Ag3RhF6 [Fmmm] by r²SCAN -> average partial charge on silver by Bader partitioning 0.80 e, average partial charge on rhodium by Bader partitioning 1.65 e, average partial charge on fluorine by Bader partitioning -0.67 e
YCuAl3 [I4mm] by r²SCAN -> average partial charge on yttrium by Bader partitioning 1.61 e, average partial charge on copper by Bader partitioning -2.62 e, average partial charge on aluminum by Bader partitioning 0.34 e
La3Mg3PtIn2 [P-62m] by r²SCAN -> average partial charge on lanthanum by Bader partitioning 1.28 e, average partial charge on magnesium by Bader partitioning 1.27 e, average partial charge on platinum by Bader partitioning -3.30 e, average partial charge on indium by Bader partitioning -2.17 e
ScMg2Rh [I4/mmm] by r²SCAN -> average partial charge on scandium by Bader partitioning 1.41 e, average partial charge on magnesium by Bader partitioning 0.60 e, average partial charge on rhodium by Bader partitioning -2.60 e
RaSrO2 [R-3m] by r²SCAN -> average partial charge on radium by Bader partitioning 1.50 e, average partial charge on strontium by Bader partitioning 1.56 e, average partial charge on oxygen by Bader partitioning -1.53 e
Sr2Pd3Sb2 [C2/m] by r²SCAN -> average partial charge on strontium by Bader partitioning 1.38 e, average partial charge on palladium by Bader partitioning -0.64 e, average partial charge on antimony by Bader partitioning -0.42 e
Sr3Ag4Au2 [C2/m] by r²SCAN -> average partial charge on strontium by Bader partitioning 1.42 e, average partial charge on silver by Bader partitioning -0.55 e, average partial charge on gold by Bader partitioning -1.02 e
BaPd3Ag2 [P6/mmm] by r²SCAN -> average partial charge on barium by Bader partitioning 1.34 e, average partial charge on palladium by Bader partitioning -0.38 e, average partial charge on silver by Bader partitioning -0.09 e